Calculated properties

PBEsol on HSE06 geometries predicts that C at the O position adjacent to Y at the Hf position in monoclinic HfO₂ (charge 0, spin 1/2, on the O site with 3 Hf at a mean 2.08 Å, about C1 symmetry, nucleus: Hf with 7 O at 2.05 to 2.22 Å, 3.09 Å from the atom with the most spin) (remark: the isotropic part lacks core polarization) has an isotropic hyperfine coupling constant of ¹⁷⁷Hf of 15.4 MHz and a ¹⁷⁷Hf anisotropic hyperfine parameter b (A∥ = a + 2b) of 0.96 MHz. r2SCAN predicts that a Ga atom (bonded to 5 O; to 6 O without the defect; 2.95 Å from the defect) at interstitial H (charge -1; as a hydroxyl; nearest metals Ga at 2.3 Å, Ga at 2.5 Å, Ga at 2.7 Å, Ga at 2.8 Å and Ga at 3.0 Å) in amorphous Ga2O3 (remark: such values missed their lab check; a learned potential made the glass; metals trap two of the electrons; includes a lasting rearrangement of the glass) has a gallium-71 quadrupolar coupling C_Q of 11.6 MHz and an electric field gradient asymmetry parameter of 0.87. r²SCAN+rVV10 gives the etch step PF3(g) → F (on 1 In) + PF2 (on 1 As) (PF3 breaking its P-F bond) on clean (110) facet of InAs (cell area 1.57 nm²) (remark: the saddle may be that of another motion; charges from the smooth valence density) a net Bader charge on the In atom involved in the reaction at the transition state of 1.06 e, a net Bader charge on the P atom involved in the reaction at the transition state of 1.75 e and a net Bader charge on the F atom involved in the reaction at the transition state of -0.76 e. r2SCAN predicts that Ta on Hf's site in HfZrO4 in Pc (net spin 0 μB at charge +1 and 1 μB at charge 0) (remark: from an extrapolated curve; such values missed their lab check) has a ΔE_rel at q = 0, initial geometry q = +1 of 0.68 eV and a Huang–Rhys factor for lattice relaxation after the charge-state change +1 → 0, evaluated in charge state 0 of 13. harmonic transition-state theory on RPBE//rev-vdW-DF2 gives the reaction RuCp2* + O* → Ru(cyclo[CCHCHCHCH])(Cp)* + OH* on Ru(10-11) (remark: an adsorbate's ring lies on the surface, and has nearly left its metal) a lg(k_rev/s⁻¹) at 300 °C, site-normalised, unit coverages of -11.4. r²SCAN on r²SCAN+rVV10 geometries gives the reaction Si-O + H2 → Si-H + H-O of one molecule with one Si-O bond in ordinary-density a-SiO₂ constructed with a bond-switching algorithm (for one 1.64 Å Si–O bond chosen for its low-energy transition state, attacked Si coordinated by 4 O, leaving O by 2 Si, Si–O–Si angle 129°) (remark: barely checked against measurements; the glass is a bond-switching model; probably about 0.2 eV too low, to judge by coupled cluster on molecules) an energy of the transition state with respect to the separated reactants (free molecule and glass) of 2.08 eV and a reaction barrier measured from the molecule's most stable state beside the bond of 2.11 eV. PBEsol on HSE06 geometries predicts that an O vacancy (charge +1; spin moment 1 μB; 1.5 Å into the amorphous HfO2 from the SiO2/HfO2 interface nearest the channel's upper face; nearest its centre are Hf at 2.0 Å, Hf at 2.1 Å and Hf at 2.1 Å) in a stack of HfO₂/SiO₂ on a (110)-oriented silicon substrate (remark: atoms' shifts narrowly missed their lab check; one small model of the interface) has a defect-induced initial-state Hf 4f core-level shift for one atom 2.0 Å from the defect center of 0.33 eV, an initial-state contribution to the defect-induced Hf 4f binding-energy shift ΔEB of an individual atom 2.1 Å from the defect center (algebraically lower of 2 distinct shifts at that distance) of 0.11 eV, an initial-state Hf 4f core-level shift (CLS) in binding energy due to the defect for a single atom at 2.1 Å from its centre (higher in value of 2 inequivalent sites there) of 0.54 eV, a defect-induced initial-state O 1s core-level shift for one atom 2.3 Å from the defect center of 0.90 eV, an initial-state contribution to the defect-induced O 1s binding-energy shift ΔEB of an individual atom 2.5 Å from the defect center (algebraically lower of 2 distinct shifts at that distance) of 0.24 eV and an initial-state O 1s core-level shift (CLS) in binding energy due to the defect for a single atom at 2.5 Å from its centre (higher in value of 2 inequivalent sites there) of 0.30 eV. ωB97M-V/SMD//B3LYP-D4 with no outer waters predicts that aqueous [Fe(C9H6NO)(H2O)4]²⁺ (octahedral, sextet, ligand bound by 1 phenolic O and 1 ring N; ligand, in any protonation state: 8-hydroxyquinolinate) (remark: a ligand is largely a radical, so the oxidation state is only formal) has an intrinsic atomic orbital (IAO) charge of the Fe atom of 1.55 e, an intrinsic atomic orbital charge on the 8-hydroxyquinolinate ligand of 0.05 e, a mean q_IAO per H₂O ligand of 0.10 e, an IAO charge on the most positive H of 0.439 e and a spin population on Fe of 3.92. r²SCAN+rVV10 on rescaled r²SCAN geometries predicts that Cl trapped at a vacancy of B in TiB2 in P6/mmm (remark: not checked against measurements) has a base-10 logarithm of the number of vacancies per host atom needed to bind half of the chlorine atoms at 100 °C of -88.4, a base-10 logarithm of the number of vacancies per host atom needed to bind half of the chlorine atoms at 400 °C of -49.3 and a base-10 logarithm of the number of vacancies per host atom needed to bind half of the chlorine atoms at 800 °C of -31.1. r²SCAN+rVV10 predicts that polar orthorhombic (Pca21) Hf0.5Zr0.5O2 with Er on 6.25% of the cation sites and compensating vacancies on 1.56% of the O sites (clamped to the polar phase's (111) plane at 0% biaxial strain, in its own lowest orientation, one quasi-random Hf15Zr15Er2O63 cell) has a volume per cation site of 33.85 Å³ and a σin-plane, mean (+ tensile, − compressive) of 0.2 GPa. r²SCAN+rVV10 gives the reaction Si-O + H2S → Si-SH + H-O of one molecule with one Si-O bond in a-SiOCN (11 at.% H, Si₄₀O₄₀N₁₈C₁₀H₁₄ supercell) (at the saddle point for breaking one 1.63 Å bond between the attacked Si (bonded to 4 O) and the leaving O (bonded to 2 Si, bond angle 144°), selected for its low transition state) (remark: the glass is a bond-switching model) an imaginary vibrational frequency with the remaining glass atoms frozen of 536 cm-1, a Si(attacked)–O(leaving) distance of 1.82 Å, a Si–S_mol distance at the attacked Si of 2.54 Å, a separation of the migrating hydrogen from the molecule-derived sulfur of 1.74 Å and a r(leaving O···transferred H) of 1.15 Å. rev-vdW-DF2 gives monolayer HfS2 on a polar monolayer of CuBiP2S6 (√3×√3 on 1×1 cells, rotated by 30°, the polar layer strained to fit, the polar layer's dipole towards HfS2, which lies on its side with the Cu) (remark: not checked against measurements) a ΔEv (HfS₂ edge minus polar-layer edge) of -0.440 eV, a valence band maximum of HfS₂ relative to the vacuum level below the polar layer of -6.802 eV, a CBM of HfS₂ relative to the CBM of the polar layer of -1.279 eV and an EC of HfS₂ relative to E_vac on the polar-layer side of the stack of -5.620 eV. r2SCAN predicts that vacancy-mediated Os diffusion in RhAl in Pm3̄m (begun from Os on an Al site and an Al vacancy, lowest pair configuration with Os relocated to an Rh site) (remark: not checked against measurements; an upper bound; activation energies built on it missed their lab check) has a migration energy for three-dimensional diffusion of 2.45 eV and an E_saddle,max (solute hops) − E_min (solute–vacancy pair) of 2.35 eV. RPBE//rev-vdW-DF2 gives the reaction MoCp(CO)(NO)* → Mo(CO)(NO)* + (Cp)* on Mo(111) (remark: DFT didn't follow the whole path) a reaction barrier measured from the adsorbed reactant of 1.51 eV. LAK with a full core hole on r²SCAN geometries predicts that an O atom (neighbours Ga at 1.89 Å (which has 5 O), Ga at 2.07 Å (5 O), In at 2.09 Å (5 O), In at 2.22 Å (6 O); 3.97 Å from the defect) at an O vacancy (charge +2; the missing O was bonded to 2 In and 1 Ga; nearest metals Ga at 2.1 Å, In at 2.4 Å, In at 2.7 Å, Ga at 3.0 Å and Ga at 3.4 Å) in amorphous In-Ga oxide (In:Ga = 1:2) (1 eV broadening, energy scale calibrated to ZnO's measured peak) (remark: not checked against measurements; a learned potential made the glass) has an O K-edge absorption intensity at the top of peak 1 of 4 (as a cross section) of 1.09 Mb, an oxygen K-edge photoabsorption cross section at peak 2 of 4 of 0.73 Mb, an O K-edge absorption cross section at the 3rd of 4 peaks of 0.72 Mb and an oxygen K-edge X-ray absorption cross section at peak 4 of 4 of 0.43 Mb. r2SCAN gives Ru replacing Si at the (131) twin boundary of C54-type TiSi₂ (solute coverage 1.37 nm⁻², axes a < b < c) a smallest distance between an ruthenium atom and any silicon atom of 2.41 Å, a smallest distance between an ruthenium atom and any titanium atom of 2.53 Å, a ruthenium solute charge by Bader partitioning of -1.04 e and an expansion normal to the boundary relative to the clean boundary of -0.02 Å. r²SCAN+rVV10//rev-vdW-DF2 predicts that Rh(CH2CHCH2)(CO)2 adsorbed on Rh(211) precovered with 7.5 CO per nm² (1.07 nm² cell) (remark: the same calculation in rev-vdW-DF2 missed its lab check on clean surfaces; the layer rearranges into a higher form than its reference, and a lower one may exist; the slab's lower magnetic state isn't used) has an Ead (negative = bound) of -3.30 eV. r2SCAN gives an O atom (bonded to 1 Ga and 3 Zn; 3.77 Å from the defect) at an O vacancy (charge 0; the missing O was bonded to 4 Zn; nearest metals Zn at 1.6 Å, Zn at 1.7 Å, Zn at 1.9 Å, Zn at 2.4 Å and Zn at 3.1 Å) in a-Ga-Zn-O (cation ratio Ga:Zn = 1:5) (remark: not checked against measurements; a learned potential made the glass; with the core hole its sign may differ) an O 1s XPS binding energy shift (initial-state approximation) referenced to the mean of all O sites in the defect-free film of -0.08 eV and a defect-induced initial-state shift in the O 1s binding energy of the same atom of -0.26 eV. ωB97M-V//ωB97X-D3(BJ) gives the product-side complex on the gas-phase ligand-exchange pathway from MoCl₄ + Al(C₂H₅)₃ to Mo(C₂H₅)Cl₃ + Al(C₂H₅)₂Cl (on the triplet surface) (remark: not checked against measurements) a ΔH_298 with respect to the isolated reactants of -190.4 kJ/mol. LAK on r²SCAN geometries predicts that the 108 O atoms in a-In-Ga-O (cation ratio In:Ga = 1:1) (no defects, quench #6) (remark: such values missed their lab check; a learned potential made the glass) has an average magnitude of the ¹⁷O quadrupole coupling constant C_Q over all O atoms of 3.66 MHz, an average magnitude of C_Q(¹⁷O) for the 74 O atoms bonded to 3 metals of 4.27 MHz and an average magnitude of C_Q(¹⁷O) for the 34 O atoms bonded to 4 metals of 2.32 MHz. CCSD(T)//ωB97X-D3(BJ) gives the gas-phase dissociative ionization e⁻ + Mo(NtBu)Me → MoMe⁺ + NtBu + 2 e⁻ (remark: not checked against measurements; a large triples correction) a thermochemical reaction threshold ΔE(0 K) of 11.83 eV. r2SCAN predicts that Mo3Si in Pm-3n (Cr3Si-type structure, in tension along [100], other stresses relaxed) has a σ_true (tension, ε = 1%) of 4.09 GPa, a σ_true (tension, ε = 2.5%) of 9.67 GPa, a σ_true (tension, ε = 5%) of 17.6 GPa, a σ_true (tension, ε = 7.5%) of 24.0 GPa, a σ_true (tension, ε = 10%) of 29.0 GPa and a σ_true (tension, ε = 12.5%) of 32.8 GPa. HSE06 on r²SCAN geometries predicts that interstitial F at the Si core of the basal 90° Shockley partial in SiC in P63mc (4H polytype, Burgers vector 1/3⟨1-100⟩, line along ⟨11-20⟩, glide plane (0001), core structure: glide set, with the double-period reconstruction, one defect per 12.3 Å of line) (remark: the same calculation in r2SCAN missed its lab check in Si) has a binding energy to the dislocation (positive = attractive) at a Fermi level 0.6 eV above the VBM of 4.04 eV and a binding energy to the dislocation (positive = attractive) at a Fermi level 2.91 eV above the VBM of 1.81 eV. HSE06 gives Mo at the Al position in alpha-Al₂O₃ in R3̄c (charge +1, spin 1, about C1 symmetry, nucleus: Mo with 6 O at 1.94 to 2.05 Å, part of the defect and with the most spin) (remark: transition-metal guests' couplings missed their lab check; the orbital term is left out, and may be large) a smallest-magnitude principal value of the ⁹⁵Mo hyperfine tensor of 62.9 MHz, a ⁹⁵Mo principal hyperfine coupling constant of intermediate magnitude of 90.4 MHz, a ⁹⁵Mo hyperfine A-tensor eigenvalue with the largest absolute value of 116 MHz and a ⁹⁵Mo Fermi-contact coupling AFC (core-polarization part) of 18.0 MHz.